Calculations on a N dopant on an O site neighboring a Li dopant on a Ga site in beta-gallia (charge +2, spin 1/2, on the Ga site with 4 O at a mean 1.84 Å and the O site with 3 Ga at a mean 1.87 Å, about C1 symmetry, nucleus: Ga with 3 O at 1.80 to 1.86 Å and 1 N at 2.06 Å, 2.06 Å from the atom with the most spin) with HSE06 yield a quadrupole coupling eQVzz/h of ⁶⁹Ga of 63.8 MHz, a field-gradient asymmetry η of 0.50, a net spin on the atom (in its Voronoi cell) of 0.006 electrons, a net p spin on the atom (in its PAW sphere) of 0.001 electrons and a net d spin on the atom (in its PAW sphere) of 0.007 electrons.

Calculations on a Mn dopant on a Ga site neighboring a Mg dopant on a Ga site in gallium(III) nitride (charge +1, spin 1, about Cs symmetry, nucleus: Ga with 4 N at 1.92 to 2.04 Å, 3.2 Å from the atom with the most spin, mean of 2 alike) with r²SCAN on HSE06 geometries yield a quadrupole coupling eQVzz/h of ⁶⁹Ga of 25.5 MHz and a net spin on the atom (in its Voronoi cell) of 0.009 electrons.

With PBEsol on HSE06 geometries, we obtain for a F interstitial defect neighboring a Ga dopant on an In site in bixbyite indium sesquioxide (Ia-3) (charge 0, spin 1/2, on the In site with 6 O at a mean 2.18 Å, about C1 symmetry, nucleus: Ga with 6 O at 1.93 to 2.12 Å, part of the defect, 1.95 Å from the atom with the most spin) a quadrupole coupling eQVzz/h of ⁶⁹Ga of -21.8 MHz and a net spin on the atom (in its Voronoi cell) of -0.006 electrons.

Calculations on a Ga dopant on an Al site neighboring a Ca dopant on an Al site in aluminum nitride (charge +1, spin 1, about C1 symmetry, nucleus: Ga with 4 N at 1.92 to 1.95 Å, part of the defect, 1.95 Å from the atom with the most spin) with DD-PBE0 on HSE06 geometries yield a quadrupole coupling eQVzz/h of ⁶⁹Ga of 21.8 MHz and a net spin on the atom (in its Voronoi cell) of -0.006 electrons.

Calculations on a Sc dopant on a Mg site neighboring a Ga dopant on a Mg site in magnesia (charge +1, spin 1/2, about C2v symmetry, nucleus: Ga with 4 O at 2.02 to 2.17 Å, part of the defect and with the most spin) with DD-PBE0 on HSE06 geometries (remark: this charge is never the stable one) yield a quadrupole coupling eQVzz/h of ⁶⁹Ga of -10.4 MHz and a net spin on the atom (in its Voronoi cell) of 0.420 electrons.